First-principles data

Q: What does DFT-PBEsol give for AgAlO2 (P63/mmc)?
A: The lowest optical phonon at the zone centre (negative if imaginary) is 48.65 cm⁻¹, the mean electronic relative permittivity is 5.951, the long-wavelength refractive index (mean over directions) is 2.439 and the birefringence (extraordinary less ordinary index) is -0.172.

Task: estimate the rVV10 result for ordered MnS₀.₅Se₀.₅ (No. 99) (+1.5% biaxial strain in the (001) plane).
Answer: largest spin moment on one atom 3.440 μB, energy relative to the unstrained cell 1.949 meV/atom and mean in-plane stress, positive in tension 0.979 GPa